Relaxed structures from a DFT study of these cases:
- an O vacancy with added NH near the interface of amorphous SiO2 on amorphous InGaZnO4
- an O vacancy near the interface of amorphous SiO2 on amorphous InGaZnO4

They can include metastable forms and reference structures, such as a clean host or a free molecule. Learned potentials proposed many of the starting structures, and made any amorphous part.

A periodic cell (Ga20HIn20NO149Si35Zn20, charge +6), relaxed in HSE06:
246
Lattice="11 0 0 0 11 0 0 0 26.3236" pbc="T T T"
Si 9.365 10.064 0.115
O 6.666 1.812 0.347
O 7.708 10 0.319
Zn 0.531 5.653 0.35
O 4.596 10.223 0.4
Zn 8.715 2.115 0.493
O 1.651 7.331 0.547
O 9.887 0.529 0.606
O 1.908 2.324 0.624
O 4.587 3.654 0.594
Ga 6.238 0.087 0.708
O 1.876 10.236 0.765
In 5.434 5.721 0.87
O 9.629 5.879 0.861
O 6.705 7.421 1.13
O 10.111 9 1.106
In 0.788 0.799 1.569
In 8.761 7.475 1.65
Zn 2.874 3.599 1.832
Ga 1.009 8.621 1.824
O 9.07 3.127 2.09
O 1.08 4.651 2.086
Zn 4.568 9.478 2.543
O 4.396 5.532 2.643
O 6.156 10.913 2.571
Ga 10.675 3.609 2.765
O 2.717 8.532 2.798
O 6.081 2.951 3.05
O 0.009 7.455 3.06
O 0.388 1.969 3.228
O 0.631 10.219 3.187
Zn 7.898 2.537 3.439
O 8.3 8.575 3.396
Zn 7.769 10.381 3.439
O 3.625 10.943 3.379
In 4.874 1.463 3.609
O 3.253 2.849 3.596
Zn 3.622 7.025 3.604
Ga 5.555 4.574 3.708
O 7.145 5.547 3.698
Zn 0.895 5.857 3.686
Zn 6.819 7.402 4.068
Ga 2.271 9.976 4.061
O 5.137 8.255 4.243
O 8.568 0.848 4.344
O 10.382 4.552 4.404
In 10.761 0.6 4.698
In 9.98 8.233 4.681
O 2.413 6.157 4.905
Ga 2.713 2.228 5.227
In 8.444 5.029 5.294
O 1.837 0.602 5.423
O 7.425 3.207 5.409
O 4.926 4.676 5.44
O 8.269 7.094 5.626
O 2.562 8.993 5.609
O 4.516 1.878 5.817
O 10.29 9.88 5.84
Zn 0.057 3.774 6.141
O 0.072 7.019 6.079
Zn 4.691 8.72 6.074
Ga 3.287 5.054 6.239
O 7.415 9.602 6.248
O 10.398 1.942 6.314
Ga 1.842 7.466 6.345
In 8.322 1.626 6.374
O 2.033 3.591 6.356
Ga 5.748 3.414 6.599
N 7.677 10.526 7.033
O 9.577 4.754 7.159
Ga 7.582 7.791 7.183
In 2.199 10.518 7.24
O 4.308 10.165 7.271
O 3.035 6.495 7.402
O 5.831 7.497 7.432
O 6.369 1.798 7.531
Ga 4.731 0.905 7.617
O 6.862 4.679 7.571
Ga 10.221 6.446 7.627
Zn 10.536 9.357 7.701
O 4.194 4.113 7.857
O 1.429 8.584 8.006
O 9.163 7.911 8.117
O 3.007 1.377 8.208
O 7.617 10.289 8.228
Zn 10.731 1.668 8.348
Zn 5.415 5.767 8.365
O 8.764 2.095 8.451
Ga 2.651 3.165 8.475
O 0.509 10.919 8.455
H 4.839 8 8.605
Ga 8.127 3.9 8.656
O 0.482 6.07 8.879
O 0.794 3.241 8.97
Ga 7.121 1.278 9.375
In 2.24 7.166 9.372
O 4.318 8.074 9.446
O 5.35 0.548 9.501
Ga 10.856 4.619 9.823
O 8.992 5.036 9.86
O 6.941 3.086 9.958
Zn 1.004 9.896 10.198
O 3.349 3.232 10.339
In 4.79 9.827 10.329
O 6.006 5.797 10.446
Zn 5.241 3.736 10.581
O 3.251 5.97 10.714
O 10.403 10.667 10.851
O 7.697 0.495 10.962
O 2.887 10.387 10.999
O 1.41 8.207 11.147
In 2.974 1.405 11.179
Ga 7.81 5.842 11.159
O 9.682 2.705 11.444
O 0.487 5.096 11.481
Ga 4.723 6.697 11.509
Zn 2.361 4.469 11.564
O 8.41 7.51 11.639
In 8.729 9.769 11.641
Ga 10.591 1.175 11.933
In 7.704 2.468 11.973
O 1.224 1.973 12.069
O 5.568 2.431 12.12
O 4.868 8.549 12.073
O 7.545 4.601 12.523
In 0.38 6.986 12.53
Zn 10.344 4.056 12.712
In 2.707 9.1 12.933
O 4.611 5.727 13.148
O 3.47 1.327 13.209
O 9.833 0.176 13.336
O 10.28 8.583 13.385
O 7.62 9.575 13.382
Si 5.036 1.645 13.486
O 2.421 4.35 13.513
O 2.293 7.016 13.497
O 5.798 0.218 13.587
O 10.088 5.765 13.694
Zn 8.431 7.738 13.666
Ga 5.784 9.203 13.726
O 1.274 10.264 13.774
Si 3.173 5.719 14.011
O 8.144 2.159 14.116
O 10.757 2.821 14.141
In 6.148 4.399 14.106
Si 10.728 10.01 14.085
In 1.84 2.351 14.161
Zn 7.635 0.288 14.401
O 6.492 7.584 14.427
O 4.084 9.261 14.583
O 5.257 2.686 14.659
Si 9.418 2.65 15.047
Si 9.726 5.595 15.293
O 9.041 4.152 15.536
O 8.627 6.8 15.535
O 3.509 5.735 15.56
O 10.217 10.053 15.623
O 6.46 5.318 15.814
Si 6.963 6.809 15.793
O 2.073 2.184 16.093
O 0.058 5.777 16.138
O 9.735 1.598 16.212
Si 4.032 9.768 16.176
O 5.422 10.593 16.307
O 2.748 10.67 16.453
O 7.86 10.9 16.467
Si 9.5 0.06 16.677
O 4.394 3.78 17.073
Si 3.605 5.167 17.098
O 6.569 7.607 17.108
Si 2.452 1.103 17.203
O 4.126 8.547 17.2
Si 6.471 0.232 17.358
O 6.276 1.825 17.439
O 2.087 5.005 17.623
Si 0.579 5.576 17.668
Si 4.946 2.595 18.005
O 4.46 6.168 18.029
Si 5.187 7.595 17.98
O 3.781 1.474 18.058
O 1.247 0.94 18.239
O 9.929 10.773 18.173
O 0.567 7.047 18.322
O 10.562 4.581 18.43
O 6.452 10.559 18.812
Si 10.898 0.747 19.072
O 10.035 2.101 19.222
O 5.346 3.187 19.448
O 5.689 8.124 19.417
Si 10.306 3.61 19.704
O 2.589 8.097 19.701
Si 1.117 7.424 19.787
Si 5.823 9.64 20.002
O 3.1 4.158 20.389
O 4.298 10.003 20.397
O 0.244 0.099 20.488
O 0.132 8.474 20.51
O 0.63 3.54 20.612
O 9.059 4.14 20.615
O 1.228 6.07 20.649
Si 4.662 3.939 20.687
O 5.282 5.42 20.938
Si 3.3 8.856 20.949
Si 1.722 4.605 21.076
Si 0.586 9.788 21.348
O 6.66 9.739 21.368
O 2.141 9.626 21.766
O 4.034 7.709 21.856
O 4.839 3.044 22.021
Si 8.752 3.954 22.183
Si 4.978 6.433 22.153
O 7.425 3.103 22.477
O 6.416 6.994 22.626
O 1.88 4.626 22.683
O 10.786 9.889 22.727
O 6.004 0.867 22.827
Si 6.698 10.418 22.849
Si 6.016 2.459 22.943
O 10.063 3.313 22.88
O 8.864 8.081 22.876
O 8.554 5.398 22.985
O 8.279 10.655 23.14
Si 7.886 6.865 23.227
O 4.315 5.528 23.362
Si 9.397 9.535 23.388
Si 2.888 4.937 23.876
O 6.047 9.559 24.06
Si 10.53 3.264 24.417
O 5.693 2.862 24.492
O 0.687 2.152 24.649
O 2.915 3.553 24.766
O 2.331 6.174 24.799
O 7.699 6.866 24.866
O 9.691 9.528 24.983
O 10.88 4.73 25.055
O 2.887 8.963 25.117
O 2.951 0.767 25.177
O 9.106 2.999 25.211
Si 2.165 2.219 25.322
In 8.714 5.098 25.52
In 6.25 8.287 25.568
Si 2.81 7.434 25.693
Si 3.076 10.343 25.962
Si 5.871 3.143 26.052
O 4.388 7.168 26.108
O 6.852 4.451 26.286

A periodic cell (Ga20HIn20NO149Si35Zn20, charge +5, net moment 1 μB), relaxed in HSE06:
246
Lattice="11 0 0 0 11 0 0 0 26.3236" pbc="T T T"
Si 9.365 10.08 0.114
O 7.704 10.019 0.3
O 6.668 1.826 0.377
Zn 0.529 5.678 0.378
O 4.622 10.241 0.376
Zn 8.719 2.132 0.521
O 9.893 0.546 0.596
O 1.92 2.343 0.631
O 4.587 3.672 0.606
O 1.657 7.356 0.555
Ga 6.246 0.101 0.75
O 1.895 10.257 0.762
In 5.439 5.742 0.884
O 9.626 5.903 0.868
O 6.722 7.43 1.127
O 10.107 9.016 1.104
In 0.796 0.813 1.571
In 8.772 7.494 1.685
Zn 2.861 3.619 1.854
Ga 1.022 8.646 1.85
O 9.057 3.153 2.109
O 1.073 4.675 2.102
Zn 4.594 9.484 2.625
O 6.156 10.901 2.605
O 4.411 5.565 2.662
Ga 10.661 3.638 2.789
O 2.73 8.551 2.826
O 6.081 2.961 3.059
O 0.001 7.477 3.064
O 0.387 1.994 3.219
O 0.652 10.242 3.163
O 8.285 8.567 3.424
O 3.615 10.973 3.365
Zn 7.901 2.551 3.475
In 4.871 1.482 3.638
O 3.254 2.876 3.607
Zn 3.642 7.053 3.65
Zn 7.733 10.361 3.554
Ga 5.553 4.582 3.724
Zn 0.885 5.881 3.719
O 7.142 5.55 3.756
Ga 2.272 10.009 4.083
Zn 6.824 7.402 4.158
O 8.579 0.854 4.332
O 5.149 8.287 4.305
O 10.363 4.586 4.415
In 10.753 0.628 4.69
In 9.963 8.225 4.709
O 2.414 6.192 4.916
Ga 2.703 2.256 5.237
O 1.834 0.624 5.414
O 7.418 3.166 5.437
In 8.403 5.021 5.385
O 4.915 4.671 5.45
O 2.587 9.041 5.641
O 8.276 7.103 5.675
O 4.494 1.865 5.824
O 10.376 9.883 5.803
O 0.084 7.043 6.093
Zn 0.044 3.806 6.151
Ga 3.281 5.085 6.25
Zn 4.776 8.802 6.165
O 10.383 1.974 6.293
O 2.026 3.624 6.35
O 7.307 9.636 6.303
In 8.306 1.559 6.402
Ga 1.841 7.52 6.369
Ga 5.736 3.404 6.611
N 7.723 10.603 7.114
O 9.598 4.793 7.179
Ga 7.576 7.952 7.178
In 2.156 10.546 7.248
O 2.994 6.512 7.416
O 5.843 7.486 7.443
O 4.269 10.169 7.441
O 6.292 1.838 7.594
O 6.882 4.661 7.559
Ga 10.196 6.507 7.635
Ga 4.687 0.936 7.68
Zn 10.443 9.456 7.703
O 4.185 4.149 7.858
O 9.16 7.983 8.131
O 1.414 8.632 8.06
O 2.948 1.419 8.195
Zn 10.714 1.722 8.329
Zn 5.468 5.757 8.37
O 7.397 10.42 8.368
O 0.464 10.969 8.436
O 8.761 2.106 8.45
Ga 2.639 3.212 8.475
H 4.887 7.908 8.6
Ga 8.104 3.862 8.682
O 0.788 3.29 8.947
O 0.441 6.126 8.904
Ga 7.085 1.187 9.356
In 2.231 7.157 9.379
O 4.361 7.981 9.448
O 5.181 0.685 9.669
Ga 10.839 4.647 9.806
O 8.975 5.018 9.864
O 6.935 3.037 9.967
Zn 0.988 9.847 10.14
In 4.742 9.805 10.179
O 3.357 3.235 10.328
O 6.011 5.766 10.45
Zn 5.247 3.711 10.581
O 3.234 5.958 10.722
O 10.391 10.599 10.835
O 2.848 10.333 10.921
O 7.667 0.481 10.983
In 3.037 1.352 11.075
Ga 7.811 5.826 11.162
O 1.404 8.178 11.16
O 9.713 2.657 11.42
O 0.485 5.072 11.473
Ga 4.719 6.693 11.487
Zn 2.357 4.439 11.551
O 8.403 7.501 11.622
In 8.687 9.729 11.565
Ga 10.615 1.118 11.896
In 7.734 2.446 11.939
O 1.263 1.893 12.005
O 4.855 8.552 12.03
O 5.62 2.532 12.208
O 7.605 4.587 12.528
In 0.398 6.953 12.54
Zn 10.333 4.025 12.687
In 2.712 9.081 12.87
O 3.507 1.292 13.123
O 4.622 5.703 13.13
O 9.851 0.152 13.324
O 7.628 9.555 13.342
O 10.295 8.54 13.405
Si 5.049 1.633 13.492
O 2.435 4.316 13.497
O 2.31 6.991 13.494
O 5.828 0.216 13.572
O 10.109 5.728 13.689
Zn 8.439 7.736 13.651
Ga 5.782 9.2 13.668
O 1.288 10.236 13.759
Si 3.186 5.688 13.992
O 8.159 2.149 14.102
In 1.861 2.289 14.085
O 10.779 2.794 14.113
In 6.139 4.316 14.051
Si 10.741 9.98 14.068
Zn 7.68 0.267 14.34
O 6.487 7.586 14.401
O 4.088 9.263 14.542
O 5.21 2.639 14.707
Si 9.443 2.627 15.025
Si 9.727 5.57 15.278
O 9.068 4.121 15.538
O 3.505 5.705 15.548
O 8.616 6.765 15.503
O 10.229 10.033 15.611
O 6.447 5.281 15.741
Si 6.948 6.772 15.741
O 2.097 2.143 16.024
O 0.044 5.774 16.143
Si 4.039 9.75 16.136
O 9.756 1.579 16.196
O 5.42 10.587 16.287
O 2.748 10.634 16.441
O 7.868 10.89 16.443
Si 9.507 0.043 16.654
O 4.393 3.77 17.09
Si 3.597 5.15 17.086
O 6.573 7.544 17.081
Si 2.457 1.082 17.158
O 4.143 8.524 17.155
Si 6.478 0.222 17.326
O 6.28 1.813 17.435
O 2.079 4.987 17.617
Si 0.572 5.562 17.664
Si 5.192 7.571 17.947
O 3.776 1.452 18.031
Si 4.942 2.571 17.998
O 4.442 6.158 18.021
O 1.241 0.947 18.192
O 9.93 10.763 18.157
O 0.564 7.033 18.321
O 10.562 4.571 18.443
O 6.462 10.545 18.781
Si 10.908 0.735 19.045
O 10.046 2.087 19.227
O 5.694 8.115 19.383
O 5.335 3.14 19.456
Si 10.306 3.596 19.713
O 2.589 8.096 19.68
Si 1.123 7.412 19.779
Si 5.83 9.63 19.969
O 3.095 4.119 20.402
O 4.305 9.993 20.372
O 0.274 0.08 20.454
O 0.138 8.456 20.512
O 0.623 3.536 20.634
O 9.056 4.117 20.625
O 1.251 6.061 20.641
Si 4.66 3.908 20.69
O 5.273 5.395 20.923
Si 3.309 8.847 20.928
Si 1.726 4.595 21.085
O 6.666 9.744 21.336
Si 0.597 9.777 21.335
O 4.045 7.697 21.827
O 2.153 9.614 21.754
O 4.848 3.034 22.037
Si 4.988 6.422 22.132
Si 8.756 3.95 22.198
O 7.431 3.098 22.501
O 6.436 6.979 22.575
O 1.885 4.641 22.691
O 10.792 9.893 22.71
O 6.011 0.856 22.835
Si 6.706 10.406 22.826
O 10.068 3.319 22.901
O 8.876 8.079 22.88
Si 6.022 2.449 22.963
O 8.563 5.401 22.983
O 8.286 10.653 23.111
Si 7.886 6.867 23.22
O 4.326 5.535 23.355
Si 9.405 9.538 23.381
Si 2.897 4.957 23.882
O 6.066 9.513 24.012
Si 10.535 3.286 24.44
O 5.697 2.849 24.512
O 0.697 2.176 24.662
O 2.925 3.574 24.771
O 2.345 6.2 24.798
O 7.679 6.868 24.854
O 9.694 9.551 24.976
O 10.885 4.755 25.069
O 2.899 8.982 25.118
O 2.962 0.789 25.176
O 9.114 3.02 25.236
Si 2.178 2.24 25.331
In 8.711 5.12 25.537
In 6.259 8.319 25.587
Si 2.818 7.457 25.703
Si 3.096 10.364 25.965
Si 5.872 3.152 26.072
O 4.394 7.186 26.117
O 6.849 4.463 26.291

A periodic cell (Ga20In20O150Si35Zn20), relaxed in r2SCAN:
245
Lattice="11 0 0 0 11 0 0 0 26.3236" pbc="T T T"
Si 9.336 10.127 0.142
O 7.669 10.06 0.285
O 4.62 10.284 0.317
O 6.641 1.855 0.436
Zn 0.516 5.721 0.46
O 9.859 0.591 0.639
O 4.534 3.694 0.6
O 1.605 7.409 0.554
Zn 8.676 2.159 0.666
O 1.891 2.445 0.669
Ga 6.214 0.122 0.839
O 1.858 10.343 0.763
In 5.406 5.772 0.996
O 9.635 5.942 0.958
O 10.084 9.017 1.064
O 6.734 7.416 1.17
In 0.788 0.911 1.655
Zn 2.82 3.799 1.898
In 8.787 7.513 1.863
Ga 0.919 8.709 1.887
O 8.947 3.331 2.141
O 1.014 4.786 2.17
O 4.221 5.548 2.683
O 6.06 10.91 2.659
Zn 4.511 9.501 2.775
Ga 10.555 3.784 2.859
O 2.589 8.6 2.851
O 6.005 3.107 3.096
O 10.861 7.556 3.116
O 0.505 10.327 3.147
O 3.489 0.035 3.339
O 0.305 2.14 3.26
O 3.179 2.894 3.525
O 8.221 8.695 3.455
Zn 7.817 2.797 3.603
In 4.843 1.524 3.661
Zn 3.44 7.056 3.686
Ga 5.437 4.69 3.83
Zn 0.738 5.981 3.847
Zn 7.586 10.469 3.816
O 7.008 5.725 3.861
Ga 2.123 10.11 4.099
O 8.477 1.08 4.287
Zn 6.767 7.61 4.274
O 4.952 8.227 4.302
O 10.207 4.745 4.476
In 10.567 0.774 4.72
In 9.87 8.341 4.839
O 2.258 6.256 4.995
Ga 2.506 2.331 5.12
O 1.651 0.696 5.354
O 4.764 4.807 5.533
O 7.261 3.397 5.622
In 8.224 5.309 5.573
O 2.239 9.13 5.646
O 4.307 1.965 5.691
O 6.826 9.861 5.687
O 8.105 7.483 5.878
O 9.957 10.101 5.877
O 6.358 0.237 5.955
Zn 4.92 8.847 6.136
O 1.831 3.666 6.24
Zn 10.851 3.926 6.23
O 10.123 2.118 6.302
Ga 3.098 5.088 6.325
O 10.968 7.178 6.264
In 8.013 1.562 6.445
Ga 1.748 7.607 6.542
Ga 5.611 3.684 6.8
Ga 4.671 0.911 7.201
In 1.968 10.577 7.243
O 9.431 4.986 7.311
Ga 7.653 8.82 7.289
O 4.144 10.133 7.346
O 2.942 6.528 7.449
O 6.056 2.027 7.7
O 6.661 5.017 7.746
O 5.987 8.23 7.741
Zn 9.966 9.968 7.842
O 3.981 4.033 7.904
Ga 10.121 6.694 7.858
O 2.975 1.29 8.001
Zn 10.47 1.831 8.292
O 1.586 8.673 8.277
O 0.334 0.148 8.366
O 8.535 2.26 8.45
O 9.145 8.174 8.399
O 7.95 10.438 8.382
Ga 2.524 2.972 8.489
Ga 7.985 4.059 8.678
Zn 5.838 6.571 8.69
O 0.706 3.262 8.818
O 0.431 6.106 8.996
Ga 6.888 1.362 9.414
In 4.639 9.537 9.383
In 2.362 6.904 9.49
O 4.365 7.572 9.707
O 5.26 0.454 9.786
Zn 4.903 4.019 9.879
Ga 10.876 4.549 9.854
O 6.693 3.275 9.958
O 9.029 4.842 9.994
Zn 1.082 9.591 10.044
O 3.29 2.888 10.256
In 8.492 9.741 10.443
O 3.631 5.429 10.63
O 6.446 6.263 10.589
O 2.933 10.089 10.654
O 10.468 10.37 10.724
O 7.866 0.778 10.931
In 3.442 1.014 11.065
O 1.529 7.959 11.197
Ga 8.079 5.845 11.314
O 9.972 2.583 11.376
O 0.731 4.895 11.434
Ga 4.837 6.659 11.474
Zn 2.531 4.104 11.585
O 9.253 7.18 11.622
Ga 10.748 0.916 11.728
In 7.89 2.751 11.789
O 1.471 1.54 11.975
O 4.766 8.383 12.214
O 7.555 9.37 12.294
O 5.841 2.413 12.373
In 0.276 6.823 12.428
O 7.674 4.65 12.644
Zn 10.792 3.772 12.743
In 2.78 8.855 12.839
Zn 8.026 0.172 13.106
O 4.64 5.609 13.15
O 3.796 0.985 13.159
O 10.023 0.01 13.256
Zn 8.628 8.059 13.28
O 2.545 4.05 13.519
O 2.265 6.77 13.481
Ga 5.843 9.169 13.524
Si 5.314 1.449 13.596
O 6.152 0.034 13.69
O 10.308 5.434 13.687
O 10.502 8.385 13.674
O 1.457 10.18 13.802
O 8.326 2.02 13.873
In 2.001 1.842 14.017
In 6.087 4.168 13.987
Si 3.183 5.511 13.962
Si 10.893 9.893 14.102
O 10.952 2.546 14.202
O 6.99 7.944 14.409
O 4.18 9.197 14.598
O 5.345 2.44 14.851
Si 9.492 2.451 14.933
Si 9.819 5.368 15.228
O 9.092 3.94 15.469
O 6.396 5.476 15.466
O 3.475 5.566 15.546
O 8.803 6.587 15.574
Si 7.181 6.831 15.629
O 10.361 10.038 15.634
O 2.297 2.02 15.972
O 0.147 5.48 16.136
O 9.656 1.497 16.221
Si 4.121 9.686 16.155
O 5.417 10.623 16.363
O 2.791 10.503 16.568
O 7.934 10.642 16.675
Si 9.518 10.95 16.663
O 6.722 7.494 17.034
O 4.519 3.706 17.102
Si 3.683 5.069 17.07
Si 2.568 1.011 17.169
O 4.264 8.458 17.186
Si 6.557 0.149 17.359
O 6.414 1.758 17.519
O 2.194 4.91 17.719
Si 0.651 5.398 17.651
Si 5.344 7.486 17.89
Si 5.05 2.499 18.008
O 4.573 6.078 17.982
O 3.869 1.397 18.074
O 10.095 10.683 18.144
O 1.333 1.043 18.207
O 0.546 6.899 18.273
O 10.666 4.428 18.502
O 6.419 10.523 18.852
Si 0.012 0.68 19.023
O 10.085 1.975 19.32
O 5.791 8.014 19.369
O 5.372 3.086 19.493
O 2.561 7.965 19.646
Si 1.077 7.313 19.726
Si 10.364 3.486 19.776
Si 5.824 9.534 19.964
O 4.275 9.846 20.348
O 0.429 0.002 20.421
O 3.128 4.14 20.43
O 0.106 8.385 20.454
O 1.17 5.985 20.636
O 0.671 3.435 20.729
Si 4.687 3.858 20.71
O 9.097 4.035 20.655
Si 3.29 8.698 20.897
O 5.364 5.313 20.973
Si 1.738 4.561 21.114
Si 0.605 9.681 21.305
O 6.619 9.675 21.359
O 4.029 7.56 21.797
O 2.14 9.43 21.766
O 4.819 2.981 22.067
Si 8.748 3.942 22.229
Si 5.032 6.353 22.163
O 7.407 3.094 22.523
O 6.445 6.986 22.591
O 1.91 4.68 22.711
O 10.779 9.858 22.661
O 5.999 0.827 22.846
Si 6.696 10.37 22.828
O 8.559 5.422 22.922
O 8.877 8.086 22.924
Si 6.006 2.422 23.003
O 10.036 3.319 22.978
O 8.284 10.664 23.044
Si 7.889 6.864 23.264
O 4.373 5.488 23.399
Si 9.399 9.561 23.387
Si 2.906 4.994 23.921
O 6.099 9.459 24.01
O 5.685 2.822 24.545
Si 10.501 3.314 24.526
O 0.68 2.212 24.697
O 2.907 3.615 24.796
O 2.355 6.275 24.771
O 7.681 6.855 24.885
O 9.691 9.671 24.969
O 10.87 4.792 25.121
O 2.866 9.034 25.133
O 2.945 0.853 25.191
O 9.095 3.03 25.336
Si 2.157 2.293 25.389
In 8.68 5.136 25.692
Si 2.795 7.511 25.737
In 6.255 8.365 25.687
Si 3.074 10.42 25.991
Si 5.835 3.166 26.115
O 4.36 7.22 26.168
O 6.798 4.488 26.309
